Computed values

Q: What does v2-sregTM give for a Cd-on-Mg substitution in magnesium nickel phosphide MgNi$_{4}$P$_{2}$ in P4$_{2}$/mnm (substituted fraction x = 1/4)?
A: The density of states N(E) averaged over approximately E$_{F}$ ± 0.4 eV is 0.544 states/eV per atom.

Q: What does DFT-HSE06 give for intermetallic Ti$_{3}$Ga(111) surface in Pm$\bar{3}$m (9.2 Å slab)?
A: The theoretical energy gap is 0.00 eV.

Task: estimate the PBEsol+SOC result for L12 VCo$_{3}$(111) surface (4.0 Å slab) (remark: doubtful).
Answer: work function 5.18 eV

Task: estimate the DFT-r2SCAN result for the manganese iron cobalt germanide Mn$_{9}$Fe$_{3}$Co$_{2}$Ge$_{2}$ in Pm (remark: doubtful).
Answer: mean interatomic distance between iron and its 8 nearest neighbouring atoms 2.513 angstrom and mean interatomic distance between manganese and its 8 nearest neighbouring atoms 2.517 angstrom